Q: What does r2SCAN give for O-deficient site (V_O) with 2 F added, close to the a-Al2O3/a-InGaZnO4 interface (in the amorphous InGaZnO4, 6.6 Å away from interface 2) (remark: one site in one model; a lower structure may be missing; not checked against measurements)?
A: The interstitial-F binding energy (positive if bound) relative to 2 separate F_i 6.3 Å into amorphous InGaZnO4, Fermi energy at the a-InGaZnO4 VBM is 0.31 eV and the Eb (positive = bound) vs. 2 isolated interstitial F atoms 6.3 Å into a-InGaZnO4, EF at midgap of a-InGaZnO4 is 1.86 eV.